compound; space group; system; method; remark; result
Co2CuSn4; R-3m; (10-11) surface, 3.5 Å film; PBEsol+DMFT; -; "max. long-lived d moment (PM state) 0.343 Bohr magnetons; max. d-shell μ_inst 1.420 Bohr magnetons; QP mass enhancement 1.418"
Fe3Pd5; Cmmm; -; PBEsol+DMFT; -; "max. long-lived d moment (PM state) 2.857 Bohr magnetons; max. d-shell μ_inst 2.988 Bohr magnetons"
MoWS2Se2; No. 10; -; PBEsol+DMFT; -; "max. long-lived d moment (PM state) 0.000 Bohr magnetons; max. d-shell μ_inst 1.728 Bohr magnetons"
VTlF2; No. 166; -; PBEsol+DMFT; -; "max. long-lived d moment (PM state) 2.983 Bohr magnetons; max. d-shell μ_inst 3.013 Bohr magnetons"
SrMnBi2; C2; -; PBEsol+DMFT; -; "max. long-lived d moment (PM state) 4.650 Bohr magnetons; max. d-shell μ_inst 4.691 Bohr magnetons"
layered perovskite Sr2TiO4; -; Ru_Ti center, substituted fraction x = 1/5; PBEsol+DMFT; -; "max. long-lived d moment (PM state) 1.651 Bohr magnetons; max. d-shell μ_inst 2.028 Bohr magnetons"
MnCu2In; No. 225; -; PBEsol+DMFT; -; "max. long-lived d moment (PM state) 3.572 Bohr magnetons; max. d-shell μ_inst 3.695 Bohr magnetons"
Mn2FeB2; No. 127; S_B center, 25% S substitution; PBEsol+DMFT; -; "max. long-lived d moment (PM state) 2.243 Bohr magnetons; max. d-shell μ_inst 2.807 Bohr magnetons"
Co; Fm-3m; (111) surface, 18.0 Å film; PBEsol+DMFT; -; "max. long-lived d moment (PM state) 0.910 Bohr magnetons; max. d-shell μ_inst 1.663 Bohr magnetons; QP mass enhancement 2.172"
Y2Ni4GeAs3; No. 115; V_Ni^{0} center (site 1 of 3), supercell size: 30 atoms; PBEsol+DMFT; -; "max. long-lived d moment (PM state) 0.071 Bohr magnetons; max. d-shell μ_inst 0.988 Bohr magnetons"
1T-VSe2; -; -; PBEsol+DMFT; -; "max. long-lived d moment (PM state) 0.688 Bohr magnetons; max. d-shell μ_inst 1.961 Bohr magnetons"
Ti2Nb2GaC3; No. 194; Mn_Ti center, 25% Mn substitution; PBEsol+DMFT; -; "max. long-lived d moment (PM state) 1.273 Bohr magnetons; max. d-shell μ_inst 2.288 Bohr magnetons"
HfRhPtIn; No. 119; -; PBEsol+DMFT; -; "max. long-lived d moment (PM state) 0.078 Bohr magnetons; max. d-shell μ_inst 1.189 Bohr magnetons; QP mass enhancement 1.039"
Na2CoS2; No. 72; Sb_S center, substituted fraction x = 1/12; PBEsol+DMFT; -; "max. long-lived d moment (PM state) 1.817 Bohr magnetons; max. d-shell μ_inst 2.049 Bohr magnetons"
MnFeSi2; P4/mmm; neutral Si vacancy, 32-atom cell; PBEsol+DMFT; -; "max. long-lived d moment (PM state) 1.262 Bohr magnetons; max. d-shell μ_inst 2.174 Bohr magnetons"
ZrNbV2Ge2; P4mm; -; PBEsol+DMFT; -; "max. long-lived d moment (PM state) 0.126 Bohr magnetons; max. d-shell μ_inst 1.835 Bohr magnetons"
MgIn2VO6; No. 146; Mg_In^{0} center (site 2 of 2), supercell size: 40 atoms; PBEsol+DMFT; -; "max. long-lived d moment (PM state) 0.996 Bohr magnetons; max. d-shell μ_inst 1.556 Bohr magnetons"
Co4Pd; No. 166; (11-20) surface plane, 5.1 Å thick layer; PBEsol+DMFT; -; "max. long-lived d moment (PM state) 1.591 Bohr magnetons; max. d-shell μ_inst 1.882 Bohr magnetons; QP mass enhancement 3.734"
CrPt5; No. 65; (010) surface plane, 5.8 Å thick layer; PBEsol+DMFT; -; "max. long-lived d moment (PM state) 3.364 Bohr magnetons; max. d-shell μ_inst 3.626 Bohr magnetons"
gupeiite (Fe3Si); -; Mn_Fe center (next to 4 Fe and 4 Si), 8.33% Mn substitution; PBEsol+DMFT; -; "max. long-lived d moment (PM state) 2.255 Bohr magnetons; max. d-shell μ_inst 2.546 Bohr magnetons"
monoclinic Ag2CO3; -; Ni_C center, substituted fraction x = 1/6; PBEsol+DMFT; -; "max. long-lived d moment (PM state) 2.653 Bohr magnetons; max. d-shell μ_inst 2.710 Bohr magnetons"
MnBiS2Cl; Pnma; (010) surface, 3.8 Å film; PBEsol+DMFT; not the ground state; "max. long-lived d moment (PM state) 4.844 Bohr magnetons; max. d-shell μ_inst 4.860 Bohr magnetons"
WFe2Al; No. 123; In_Al center, substituted fraction x = 1/8; PBEsol+DMFT; doubtful: the result may owe much to the strain of another method's geometry; "max. long-lived d moment (PM state) 0.614 Bohr magnetons; max. d-shell μ_inst 1.784 Bohr magnetons"
Co3Al2Si; No. 123; (110) surface plane, 3.9 Å thick layer; PBEsol+DMFT; -; "max. long-lived d moment (PM state) 0.797 Bohr magnetons; max. d-shell μ_inst 1.487 Bohr magnetons; QP mass enhancement 2.569"
MnGa4; No. 229; -; PBEsol+DMFT; -; "max. long-lived d moment (PM state) 0.706 Bohr magnetons; max. d-shell μ_inst 2.018 Bohr magnetons"
Fe2Co5PtNi4; No. 2; -; PBEsol+DMFT; -; "max. long-lived d moment (PM state) 2.381 Bohr magnetons; max. d-shell μ_inst 2.677 Bohr magnetons"
Fe5Al8; No. 217; -; PBEsol+DMFT; -; "max. long-lived d moment (PM state) 1.312 Bohr magnetons; max. d-shell μ_inst 2.055 Bohr magnetons"
Sr3FeCu2O9; No. 147; -; PBEsol+DMFT; -; "max. long-lived d moment (PM state) 3.002 Bohr magnetons; max. d-shell μ_inst 3.255 Bohr magnetons"
Mo2Zn9Al3; No. 164; Zn_Mo^{0} center, supercell size: 42 atoms; PBEsol+DMFT; -; "max. long-lived d moment (PM state) 0.031 Bohr magnetons; max. d-shell μ_inst 1.702 Bohr magnetons"
Mg2In3MnS8; No. 166; Ag_Mg center, substituted fraction x = 1/4; PBEsol+DMFT; -; "max. long-lived d moment (PM state) 3.956 Bohr magnetons; max. d-shell μ_inst 4.079 Bohr magnetons"
HfCo6Ga5; No. 65; (010) surface plane, 6.1 Å thick layer; PBEsol+DMFT; -; "max. long-lived d moment (PM state) 0.627 Bohr magnetons; max. d-shell μ_inst 1.528 Bohr magnetons; QP mass enhancement 2.048"
ScNi4Au; No. 216; -; PBEsol+DMFT; -; "max. long-lived d moment (PM state) 0.173 Bohr magnetons; max. d-shell μ_inst 1.011 Bohr magnetons"